DFT results

ZnCuRbSe₂ (Cmme)
functional: HISS
volume: 26.5 Å^3/atom

Ga7P3As3Sb (R3m), +1.2% uniaxial strain along [0001]
functional: MACE-MPA-0 (machine-learned potential)
volume: 23.3 Å^3/atom

In₂Sc₂N (R3̄m)
functional: MACE-MPA-0 (machine-learned potential)
volume: 19.1 Å^3/atom

Ca2Pb3Bi2O2 (P-4m2)
functional: vdW-DF3-opt2
volume: 26.0 Å^3/atom

CaMgAu2Sn (F222)
functional: HSE
volume: 23.3 Å^3/atom

SnZrCl6 (R-3), -0.8% uniaxial strain along [0001]
functional: GGA-PBEsol
volume: 27.3 Å^3/atom

Zn₃BeSe₂Te₂ (Pmm2), at 3 GPa
functional: PET-MAD-S 1.6 (machine-learned potential)
volume: 22.9 Å^3/atom

double perovskite Sr2AlTaO6 (Fm-3m)
functional: DFT-LDA
volume: 11.4 Å^3/atom

ZnHg₃Se₂Te₂ (Amm2)
functional: r²SCAN+D3(BJ)-ATM
volume: 30.2 Å^3/atom

Hg₃Cd₃Se₅Te (P3m1), -1% biaxial strain in the (10-10) plane
functional: Stillinger-Weber (force field)
volume: 28.5 Å^3/atom

Pd3PtSn4 (Pm)
functional: GGA-PBEsol
volume: 19.0 Å^3/atom

Bi₂Pt₂Pd (R3̄m), +2% biaxial strain in the (0001) plane
functional: SevenNet-0 (machine-learned potential)
volume: 22.4 Å^3/atom